| crystal | space group | theory | remark | E_mix (ref. V2Rh2In and Nb2Rh2In, both I4/mmm) [meV atom⁻¹] |
|---|---|---|---|---|
| NbVRh2In | I4mm | vdW-DF-cx | doubtful: it includes the strain energy of another functional's geometry | 17.94 |